Ba2Cu4SnGe3 in P-4m2 by r2SCAN => position of the reflectivity dip 470 nm, reflectance R(λ_dip) 32 %
Ba2Pd6ZnAs in C2/m by r2SCAN => position of the reflectivity dip 670 nm, reflectance R(λ_dip) 47 %